Calculated properties

ωB97M-V/C-PCM//B3LYP-D4 predicts that the conversion of NH₂OH and GeH(SiH₃)₃ to GeH(ONH₂)(SiH₃)₂ and SiH₄ in an aqueous medium (1 M in pure H2O, no dissociation, no explicit solvent waters) (remark: checked against only a few measurements) has a reaction free energy at 25 °C of 11.6 kJ/mol.
LC-ωPBE-D3(BJ)/SMD//B3LYP-D4 predicts that the conversion of HBr and Se(GeH₃)(GeH₂OH) to SeH(GeH₃) and GeH₂Br(OH) in an aqueous medium (1 M in pure H2O, no dissociation, no explicit solvent waters) (remark: checked against only a few measurements) has a reaction free energy at 25 °C of -27.1 kJ/mol.
PBE0-D3(BJ)/SMD//B3LYP-D4 predicts that the aqueous reaction SiH3(CH3) + HF → SiH2F(CH3) + H2 (undissociated molecules at 1 mol/L in pure water, no explicit solvent) (remark: checked against only a few measurements; the continuum hydrates HF too weakly) has a reaction free energy at 25 °C of -92.7 kJ/mol.
DLPNO-CCSD(T)/CBS//B3LYP-D4 plus ωB97M-V/SMD solvation predicts that the conversion of S(O)₂(OH)(OOH) and GeH(GeH₃)₃ to H₂SO₄ and GeH(GeH₃)₂(OGeH₃) in an aqueous medium (1 M in pure H2O, no dissociation, no explicit solvent waters) (remark: checked against only a few measurements) has a reaction free energy at 25 °C of -360.7 kJ/mol.
r²SCAN-D4/SMD//B3LYP-D4 gives the conversion of H₂O₂ and SiF₂(OH)(GeH₃) to H₂O and SiF₂(OH)(OGeH₃) in an aqueous medium (1 M in pure H2O, no dissociation, no explicit solvent waters) (remark: checked against only a few measurements) a reaction free energy at 25 °C of -465.3 kJ/mol.
PBE0-D3(BJ)/SMD//B3LYP-D4 predicts that the aqueous reaction H2O + Sc(OH)2(NHScF(OH)(H2O))(H2O) → Sc(OH)2(NH2)(H2O) + ScF(OH)2(H2O) (undissociated molecules at 1 mol/L in pure water, no explicit solvent) (remark: checked against only a few measurements) has a reaction free energy at 25 °C of -41.5 kJ/mol.
LC-ωPBE-D3(BJ)/SMD//B3LYP-D4 gives the conversion of Si(NH₂)(NHSiH₃)₃ and H₂O₂ to SiH₃(NH₂) and Si(NH₂)(OOH)(NHSiH₃)₂ in an aqueous medium (1 M in pure H2O, no dissociation, no explicit solvent waters) (remark: checked against only a few measurements) a reaction free energy at 25 °C of -14.9 kJ/mol.
DLPNO-CCSD(T)/CBS//B3LYP-D4 plus ωB97M-V/SMD solvation predicts that the aqueous reaction HBr + Al(OH)2(AsH2)(H2O) → AsH3 + AlBr(OH)2(H2O) (undissociated molecules at 1 mol/L in pure water, no explicit solvent) (remark: checked against only a few measurements) has a reaction free energy at 25 °C of -121.2 kJ/mol.
LC-ωPBE-D3(BJ)/SMD//B3LYP-D4 predicts that the conversion of Si(OH)₂(OSiH₃)(CH₂NH₂) and H₂O to Si(OH)₃(CH₂NH₂) and SiH₃(OH) in an aqueous medium (1 M in pure H2O, no dissociation, no explicit solvent waters) (remark: checked against only a few measurements) has a reaction free energy at 25 °C of 8.6 kJ/mol.
DLPNO-CCSD(T)/CBS//B3LYP-D4 plus ωB97M-V/SMD solvation gives the reaction Si(NH₂)₃(NHSi(OH)₃) + H₂O → Si(NH₂)₄ + Si(OH)₄ in aqueous solution (1 M in pure H2O, no dissociation, no explicit solvent waters) (remark: checked against only a few measurements) a reaction free energy at 25 °C of -32.7 kJ/mol.
r²SCAN-D4/SMD//B3LYP-D4 predicts that the formation of GaFCl₂(H₂O) and Ga(OH)₃(H₂O) from HF and Ga(OH)₂(OGaCl₂(H₂O))(H₂O) in aqueous solution (1 M in pure H2O, no dissociation, no explicit solvent waters) (remark: checked against only a few measurements; the continuum hydrates HF too weakly) has a reaction free energy at 25 °C of 7.7 kJ/mol.
r²SCAN-D4/SMD//B3LYP-D4 predicts that the aqueous reaction H2O + Cd(OH)(SH)(H2O)2 → H2S + Cd(OH)2(H2O)2 (undissociated molecules at 1 mol/L in pure water, no explicit solvent) (remark: checked against only a few measurements) has a reaction free energy at 25 °C of 68.2 kJ/mol.